First-principles data

Calculations on WCo2Ge3 (P-4m2) with r²SCAN yield a density of 9.830 g/cm^3, an average nearest-neighbor distance of 2.414 Å, an a-axis lattice constant of 3.963 Å, a c-axis lattice parameter of 5.588 Å and a mean Ge-site bond distance (CN = 4) of 2.436 Å.
Calculations on Fe2Ir2Co2GaSi (P-4m2) with PBEsol yield a density of 12.11 g/cm^3, an average nearest-neighbor distance of 2.495 Å, an a-axis lattice constant of 3.892 Å, a c-axis lattice parameter of 6.441 Å and a mean Fe-site bond distance (CN = 8) of 2.527 Å.
With PBEsol, we obtain for TiLa3O (Pm-3m) a density of 6.537 g/cm^3, an average nearest-neighbor distance of 2.686 Å, an a-axis lattice constant of 4.961 Å and a mean La-site bond distance (CN = 2) of 2.480 Å.
With PBEsol, we obtain for Sn3Ge5S8 (Cm) a density of 4.860 g/cm^3, an average nearest-neighbor distance of 2.612 Å, an a-axis lattice constant of 6.800 Å, a lattice parameter b of 3.859 Å, a c-axis lattice parameter of 25.49 Å and a lattice angle β of the conventional cell of 94.52 degrees.
Calculations on RhSbS (Pmn21) with r²SCAN yield a density of 7.381 g/cm^3, an average nearest-neighbor distance of 2.458 Å, an a-axis lattice constant of 3.816 Å, a lattice parameter b of 4.981 Å, a c-axis lattice parameter of 6.077 Å and a mean Sb-site bond distance (CN = 4) of 2.553 Å. Measurements on RhSbS (pyrite type, P213) find a density of 7.79 g/cm³ (298 K, ordered, X-ray density).
With r2SCAN+rVV10, we obtain for PdTaTe4 (Cm) a density of 8.280 g/cm^3, an average nearest-neighbor distance of 2.706 Å, an a-axis lattice constant of 14.11 Å, a lattice parameter b of 3.819 Å, a c-axis lattice parameter of 6.486 Å and a lattice angle β of the conventional cell of 113.7 degrees.
With r²SCAN, we obtain for NiCu2MnTe4 (P-42m) a density of 6.352 g/cm^3, an average nearest-neighbor distance of 2.542 Å, an a-axis lattice constant of 5.841 Å, a c-axis lattice parameter of 5.755 Å and a mean Ni-site bond distance (CN = 4) of 2.505 Å.
With PBEsol, we obtain for Al5Rh6Ta (Cmmm) a density of 9.423 g/cm^3, an average nearest-neighbor distance of 2.592 Å, an a-axis lattice constant of 4.274 Å, a lattice parameter b of 12.78 Å, a c-axis lattice parameter of 6.021 Å and a mean Rh-site bond distance (CN = 14) of 2.784 Å.
Calculations on Cu5Ti (F-43m) (+0.5% [110] uniaxial strain) with r²SCAN yield a density of 8.082 g/cm^3, an average nearest-neighbor distance of 2.496 Å, a shortest bond length from Ti to its first coordination sphere of 2.772 Å, a longest Ti bond length in the first coordination shell of 2.907 Å and a mean transverse strain ε_trans of -0.147 %.
Calculations on ZrTi4Te10 (P-3m1) with r2SCAN+D3(BJ) yield a density of 6.243 g/cm^3, an average nearest-neighbor distance of 2.791 Å, an a-axis lattice constant of 3.824 Å, a c-axis lattice parameter of 32.75 Å and a mean Te-site bond distance (CN = 3) of 2.791 Å.
Calculations on NpLi3Se4 (Fmmm) with PBEsol yield a density of 5.798 g/cm^3, an average nearest-neighbor distance of 2.672 Å, an a-axis lattice constant of 7.757 Å, a lattice parameter b of 10.75 Å, a c-axis lattice parameter of 15.76 Å and a mean Se-site bond distance (CN = 6) of 2.739 Å.
With PBEsol, we obtain for Ni4PdMn3 (Pmm2) (remark: not the ground state; doubtful) a density of 9.217 g/cm^3, an average nearest-neighbor distance of 2.474 Å, an a-axis lattice constant of 2.571 Å, a lattice parameter b of 3.436 Å, a c-axis lattice parameter of 10.32 Å and a mean Mn-site bond distance (CN = 12) of 2.531 Å.